Calculated properties

ZrNF [R-3m] by r2SCAN+rVV10 → bulk modulus B 193 GPa
Tl2SiF6 [P-3m1] by r2SCAN+rVV10 → bulk modulus B 39 GPa
double perovskite Sr2HoSbO6 by r2SCAN meta-GGA → bulk modulus B 149 GPa
pyrite-type PbO2 [Pa-3] by r2SCAN meta-GGA → bulk modulus B 161 GPa; vs observed: PbO2 (P42/mnm): bulk modulus = 170 GPa